Within r²SCAN+rVV10, K2NiAs2 [Cmcm, #63] is found to have a density ρ of 3.71 g/cm^3, a formation energy with respect to competing phases of -20 meV per atom and a cohesive energy of 3.10 eV atom⁻¹.
YMo2Mn [I4/mmm, #139] was studied in r2SCAN, where its V/N equals 18.6 Å^3/atom.
Within HSE06+D3, CuMnOSe [P21/m, #11] is found to have a density ρ of 5.66 g/cm^3.
Within r2SCAN, V4MnNiIrSn [P4/nmm, #129] is found to have a calculated band gap of 0.00 eV.
IrV2O5 [C2/c] was studied in r²SCAN+U, where its site magnetic moment (max.) equals 1.34 μB, its magnetization equals 0.43 T, its magnitude of the spin polarization at the Fermi level equals 100 % and its FM stabilisation energy against the most favourable competing order equals 13 meV per magnetic atom.
Within r2SCAN, Sc3NbN4 [P-3m1, #164] is found to have a density ρ of 5.33 g/cm^3, a formation energy with respect to competing phases of 9 meV per atom, a cohesive energy of 6.73 eV atom⁻¹ and a N(EF) of 0.02 per eV per atom.
PdHf2O6 [P21/c, #14] was studied in r2SCAN, where its formation enthalpy equals -2.64 eV atom⁻¹.
A (112) slab of CsBO2 [I4/mcm, #140] was studied in r2SCAN, where its E_vac − E_VBM equals 6.07 eV.
BaMo2O7 [P-1, #2] was studied in r2SCAN, where its formation enthalpy equals -2.47 eV atom⁻¹.
V2SiO4 [Imma] was studied in r2SCAN, where its site magnetic moment (max.) equals 2.11 μB, its magnetization equals 0.00 T and its FM stabilisation energy against the most favourable competing order equals -350 meV per magnetic atom.
V3Ni20B6 [Fm-3m, #225] (double counting: fixed, bands: pbesol, kelvin: 600) was studied in PBEsol+DMFT at 600 K with a fixed double counting, paramagnetic, where its DMFT spectral gap in the paramagnetic state equals 0.0 eV, its mass renormalisation factor within DMFT equals 1.38, its γ_DMFT per f.u. equals 81.3 mJ/(mol K²), its largest dynamically screened local magnetic moment along a single axis in the paramagnetic phase (DMFT) equals 0.40 μB and its largest single-axis instantaneous local moment from dynamical mean-field theory equals 1.97 μB.
Within r2SCAN, a (110) slab of Ti2VMn [Fm-3m, #225] is found to have a WF of 4.44 eV.
Within HSE06+D3, TiV2S7 [P-1, #2] is found to have a magnetic moment of 0.20 Bohr magnetons per atom.
Nb8Si [C2/m, #12] was studied in r2SCAN, where its density ρ equals 8.11 g/cm^3, its formation energy with respect to competing phases equals 3 meV per atom, its cohesive energy equals 6.45 eV atom⁻¹ and its N(EF) equals 0.99 per eV per atom.
Within HSEsol, BaCd2P2 [P-3m1] is found to have a magnetic moment of 0.00 Bohr magnetons per atom.
YCoC [P42/mmc, #131] was studied in r2SCAN, where its shear modulus of elasticity equals 67 GPa and its Young's modulus (Y) equals 173 GPa.
Within r²SCAN+rVV10, Zn2S3 [P21, #4] is found to have a V/N of 20.6 Å^3/atom.
SrAgAl [Pnma] was studied in r2SCAN, where its magnetic moment equals 0.00 Bohr magnetons per atom.
Within r2SCAN, a (221) slab of LiMn2Ga [Fm-3m, #225] is found to have a surface energy σ of 1.33 J/m^2.
Within r2SCAN, SrMoSiO6 [P-1, #2] is found to have a calculated direct band gap of 3.25 eV.
TiSbO2(CO3) [Cmcm, #63] was studied in r²SCAN+U+rVV10, where its V/N equals 14.2 Å^3/atom.
Y4TiSb5 [R-3m, #166] was studied in r²SCAN+rVV10, where its formation enthalpy equals -1.21 eV atom⁻¹.
CuIr2O5 [Cmmm, #65] was studied in r2SCAN, where its density ρ equals 9.51 g/cm^3, its formation energy with respect to competing phases equals 70 meV per atom, its cohesive energy equals 4.88 eV atom⁻¹ and its N(EF) equals 0.45 per eV per atom.
Within PBEsol+DMFT at 600 K with a fixed double counting, Ca2YFe4Cu2Ge6 [I4/mmm, #139] (double counting: fixed, bands: pbesol, kelvin: 600) is found to have a relative DMFT spectral weight of the magnetic ions at the poorer gap edge (taken as 0 for no gap or a gap set by a wide band) of 0.00 %.